We ran r2SCAN+rVV10 on an isolated slab with 5 metal-atom layers built from bulk ferroelectric Pca21 HfO2 in the (111) orientation (polar c axis, 4 O adsorbed as peroxide per 45 Å² cell on each surface) (remark: not checked against measurements; the relaxation didn't fully converge; without spin, though a triplet is lower in r2SCAN+rVV10; includes the effect of the field from its faces' net charge) and found that its half the slab's total excess 2D stress along the 7.11 Å lattice vector (tensile positive) is 0.92 N/m, its half the slab's total excess 2D stress perpendicular to the 7.11 Å lattice vector (tensile positive) is -0.36 N/m and its magnitude of the excess shear stress per face along the 7.11 Å cell edge is 0.03 N/m.